Computed values

Formula, Space group, System, Method, Result
InOCl₂, C2/m, -, rev-vdW-DF2, V/N 27.8 A^3/atom
cubic Laves phase LuAl₂, -, -, "phonons alone in PBEsol, at 300 K", 300 K mean free path of conduction electrons 6.8 nm
TlSmSe₂, R3̄m, -, r2SCAN+rVV10, lightest principal electron mass 0.50 m_0; m*e along the heaviest axis 5.28 m_0; electron density-of-states effective mass 2.63 m_0; splitting between the lowest and next conduction bands at the conduction band minimum 0.47 eV; minimum CB to CB+1 separation ΔE_min around the CBM 0.37 eV; hole effective mass in the lightest direction 0.18 m_0
NaLiZnO2, P3m1, -, r²SCAN, electronic contribution to the dielectric constant 3.33; min. optical phonon freq. (Γ point) 152 cm⁻¹; frequency of the highest optical mode at the Γ point (LO–TO splitting included) 647 cm⁻¹
potassium disilicate, R32, gap: G0W0, "the Bethe-Salpeter equation (on r2SCAN's bands, from G0W0's gap)", "theoretical optical gap (first bright exciton, based on the G₀W₀ band gap) 6.53 eV"
KNi₂As₂, I4/mmm, "wavelength: 633, thickness: 10", GGA-PBEsol, "lowest plasma energy Ep over electric-field directions 1.59 eV; ratio of the two largest principal plasma energies (smaller/larger) 1; reflectivity R(λ = 633 nm) 49 %; Q_LSP (−ε′/ε″) at 633 nm 0.26; lightness L* 69; a* (+ red, − green) 10"
cubic perovskite strontium germanate, -, -, r²SCAN, me* 0.19 m_0
Zr₃Ru, P4/mmm, -, "PBE, from the Fermi surface", average plasma frequency 4.70 eV